First-principles data

DFT (r2SCAN) run on K₄Li₃AgTi₂S₈ (P1, No. 1) finished: average distance between Li and its 3 nearest neighbours = 2.483 Å
DFT (r2SCAN) run on K₄LiAg₃Ti₂S₈ (P1, No. 1) finished: average distance between Li and its 3 nearest neighbours = 2.454 Å